DFT results

Cs3Nb(O2)4 (space group I-42m) by DD-r2SCANH with spin-orbit coupling -> computed E_g 6.8 eV
HfTe3 (space group P21/m) by r2SCAN+rVV10 -> net magnetization 0.0 μB per atom
CsHgAs (space group Cmcm) by r2SCAN meta-GGA -> high-frequency dielectric constant 6.03, lowest Γ-point optical vibrational wavenumber 20 cm⁻¹, highest zone-centre phonon wavenumber with the longitudinal-optical (LO) correction 237 cm⁻¹
Li3AuS2 (space group P42/mcm) by r2SCAN+rVV10 -> computed E_g 2.2 eV